## tetragonal Ni2Ba2O5 in I41/amd, #141
r2SCAN results
remark: not an altermagnet
degree of spin polarisation of a current flowing in the best direction: 0.00 %
maximum altermagnetic spin splitting: 0.00 eV
average altermagnetic spin splitting: 0.000 eV

## Cu2Ni2O5 in P3m1
r²SCAN+U results
D_calc: 6.00 g/cm3
E_hull (compound itself excluded from the hull): 134 meV per atom
D(EF): 0.34 per eV per atom

## monoclinic Sc3B4C in C2/m, #12
r2SCAN results
E_hull (compound itself excluded from the hull): 39 meV per atom

## monoclinic WZn3PrN5 in P21/c, #14
r2SCAN results
cell volume per atom: 13.7 Å³ per atom